Simulation summary

When cubic YB6 (yttrium hexaboride) in Pm-3m is calculated with DFT (r2SCAN), the density is 3.73 g/cm3, the E_hull (compound itself excluded from the hull) is 15 meV atom⁻¹, the cohesive energy is 6.34 eV/atom and the D(E_F) is 0.11 per eV per atom. Experiment gives it a density of 3.72 g/cm³ (cubic, theoretical density).
We ran DFT (r2SCAN) on rhombohedral NaInO2 (sodium indate) in R-3m and found that its density is 5.70 g/cm3, its E_hull (compound itself excluded from the hull) is -171 meV atom⁻¹ and its cohesive energy is 4.17 eV/atom.
We ran DFT (r2SCAN) on LaB2O4Cl in P-1 and found that its density is 3.98 g/cm3, its E_hull (compound itself excluded from the hull) is -7 meV atom⁻¹ and its cohesive energy is 6.58 eV/atom.
We ran r2SCAN+rVV10 on cubic LiSbS2 in Fd-3m and found that its density is 3.97 g/cm3 and its cohesive energy is 3.39 eV/atom.
When monoclinic CaBe2(PO4)2 in P21/c is calculated with DFT (r2SCAN), the density is 2.90 g/cm3, the E_hull (compound itself excluded from the hull) is -57 meV atom⁻¹ and the cohesive energy is 5.92 eV/atom. In the lab, it shows a density of 2.899 g/cm³ (hurlbutite, single crystal, from X-ray cell).
We ran DFT (r2SCAN) on monoclinic VO2F (vanadium dioxide fluoride) in P21 and found that its density is 3.33 g/cm3, its E_hull (compound itself excluded from the hull) is 8 meV atom⁻¹ and its cohesive energy is 5.44 eV/atom.
We ran DFT (r2SCAN) on tetragonal LiPbF3 in P4mm and found that its density is 7.35 g/cm3, its E_hull (compound itself excluded from the hull) is 13 meV atom⁻¹ and its cohesive energy is 4.20 eV/atom.
When rhombohedral Mg2PBr in R-3m is calculated with r2SCAN+rVV10, the density is 3.11 g/cm3, the E_hull (compound itself excluded from the hull) is 70 meV atom⁻¹ and the cohesive energy is 3.24 eV/atom.
We ran DFT (r2SCAN) on orthorhombic Cu2ZnTiTe4 in Pmn21 and found that its density is 5.65 g/cm3, its E_hull (compound itself excluded from the hull) is 123 meV atom⁻¹ and its cohesive energy is 3.27 eV/atom.
When tetragonal NaAgCl2 in P4/mmm is calculated with DFT (r2SCAN), the density is 3.88 g/cm3, the E_hull (compound itself excluded from the hull) is -1 meV atom⁻¹ and the cohesive energy is 3.01 eV/atom.
When monoclinic NiGeS in Cc is calculated with DFT (r2SCAN), the density is 5.57 g/cm3, the E_hull (compound itself excluded from the hull) is 103 meV atom⁻¹ and the cohesive energy is 4.14 eV/atom.
When monoclinic Sc2AlO3(BO3) in P21/m is calculated with DFT (r2SCAN), the density is 3.32 g/cm3 and the cohesive energy is 6.87 eV/atom.
We ran r2SCAN+rVV10 on monoclinic Rb2H2TeSe in C2/m and found that its density is 3.88 g/cm3, its E_hull (compound itself excluded from the hull) is 29 meV atom⁻¹ and its cohesive energy is 2.66 eV/atom.
When Tl3LaCu2Se4 in C2/m is calculated with r2SCAN+rVV10, the density is 7.36 g/cm3, the E_hull (compound itself excluded from the hull) is 39 meV atom⁻¹ and the cohesive energy is 3.84 eV/atom.
When LaNi2P2 in I4/mmm is calculated with r2SCAN+rVV10, the density is 6.92 g/cm3, the E_hull (compound itself excluded from the hull) is 11 meV atom⁻¹, the cohesive energy is 5.30 eV/atom and the D(E_F) is 0.37 per eV per atom.
We ran vdW-DF-cx on trigonal TmPtOS2Cl in P-3m1 and found that its density is 7.41 g/cm3 and its E_hull (compound itself excluded from the hull) is 12 meV atom⁻¹.